According to r2SCAN ΔSCF on r2SCAN+rVV10 geometries, a Cl atom (in Cl3Si; bonded to Si; one of 3 alike) of reacted SiCl4 (split into Cl3Si (on O) and Cl (on Si)) on amorphous SiO2 with 4.1 Si-CH3 per nm² (coverage 0.69 per nm²) (remark: not checked against measurements; one small patch, and a learned potential made the glass; other products may be lower) has a Cl 2p3/2 core-level shift with respect to Si-bound Cl in gaseous SiCl4 of -1.36 eV, a Cl 2p3/2 binding-energy shift excluding final-state relaxation, relative to Cl bound to Si in gaseous SiCl4 of -0.52 eV and a screening contribution to the Cl 2p3/2 binding energy shift with respect to Cl bound to Si in gaseous SiCl4 of -0.84 eV.
At the HSE06 ΔSCF on r2SCAN+rVV10 geometries level, a Cl atom (in Cl3Hf; bonded to Hf; one of 3 alike) of the adsorbed product of the step O-H* + HfCl4 → O-HfCl3* + HCl on β-Si3N4(0001) with 6.0 OH and 6.0 NH per nm² (coverage 0.67 per nm²) (remark: not checked against measurements; the surface is metastable, as it has a lower form; the product may have lower forms) shows a Cl 2p3/2 core-level shift with respect to Hf-bound Cl in gaseous HfCl4 of -0.66 eV.
According to PBEsol ΔSCF on r2SCAN+rVV10 geometries, a Cl atom (bonded to Hf, and to Hf of the surface; one of 2 alike) of intact adsorbed HfCl4 on monoclinic HfO2(001) after fluorination, with 7.6 F atoms/nm² in bridge sites (coverage 0.95 × 10¹⁴ cm⁻²) (remark: not checked against measurements; one of several forms of this termination; the surface is metastable, as it has a lower form) has a Cl 2p3/2 core-level shift with respect to Hf-bound Cl in gaseous HfCl4 of -1.41 eV.
At the PBEsol ΔSCF on r2SCAN+rVV10 geometries level, a Cl atom (bonded to Mo, and to Ir of the surface; Cl-Mo 2.72 Å, Cl-surface Ir 2.38 Å) of intact adsorbed MoO2Cl2 on clean (111) surface of iridium (coverage 0.98 × 10¹⁴ cm⁻²) (remark: not checked against measurements; partly dissociated, with a bond stretched by over 18%; at best metastable, as a reacted form is lower) shows a Cl 2p3/2 BE shift (after adding the work function of the surface without adsorbates, reference: Cl attached to Mo in MoO2Cl2 vapor) of -3.14 eV.